First-principles data

| compound | case | functional | remark | core-level O 1s binding-energy shift (relative to its element's mean in the defect-free film) [eV] |
|---|---|---|---|---|
| non-crystalline InGaZnO4 | O atom (of a hydroxyl; neighbours Zn at 1.97 Å (which has 4 O), Zn at 2.15 Å (5 O), Ga at 2.18 Å (6 O); H at 0.983 Å; 0.98 Å from the defect) at interstitial H (charge -1; as a hydroxyl; nearest metals Zn at 2.5 Å, Ga at 2.6 Å, Ga at 2.6 Å, Zn at 2.7 Å and In at 3.0 Å) | LAK ΔSCF on r²SCAN geometries | a learned potential made the glass; it may ionize in a larger cell; metals trap two of the electrons, and in HSE06 such forms are almost never as stable as charge +1; includes a lasting rearrangement of the glass; without the cell's charged background, about 0.2 eV higher per unit of positive charge | 1.03 |